Calculated properties

r2SCAN predicts that C<sub>6</sub>Cu<sub>3</sub>FeN<sub>6</sub> in No. 162 has a magnetization M of 0.06 μ_B/atom. r2SCAN gives CaPbTe<sub>2</sub> in No. 123 an arithmetic mean of the Voigt and Reuss shear moduli of 24.87 GPa, an E<sub>VRH</sub> of 62.18 GPa, a C<sub>11</sub> of 74.11 GPa, a C<sub>12</sub> of 38.80 GPa and a C<sub>13</sub> of 11.16 GPa. LDA gives RhGa2 in Fm-3m (on the lattice of RhSn2) an electronic density of states near the Fermi level (within about 0.2 eV) of 0.663 states/eV per atom, a mean carrier speed at the Fermi energy of 6.324 10⁵ m/s, an arithmetic mean of the Voigt and Reuss shear moduli of 19.53 GPa, an E<sub>VRH</sub> of 45.71 GPa, a C<sub>11</sub> of 45.03 GPa and a C<sub>12</sub> of 12.15 GPa. HSE06 predicts that Al<sub>4</sub>As<sub>3</sub>In<sub>2</sub>P<sub>3</sub> in No. 156 has a calculated energy band gap of 1.48 eV.